[r²SCAN] diamond cubic Si (Fd-3m), Nb on Si's site, charge +1, Nb relaxed off the site: on-site force constant of Nb along the softest direction = 6.6 eV/Å², on-site force constant of Nb along the intermediate principal axis = 17.4 eV/Å², on-site force constant of Nb along the stiffest direction = 17.4 eV/Å²
[HSE] cubic diamond (C), substitutional niobium dopant, q = +1, Nb displaced from the lattice site after relaxation (remark: from a small supercell, whose images affect the defect strongly): on-site force constant of Nb along the softest direction = 34.5 eV/Å², on-site force constant of Nb along the intermediate principal axis = 71.0 eV/Å², on-site force constant of Nb along the stiffest direction = 71.0 eV/Å²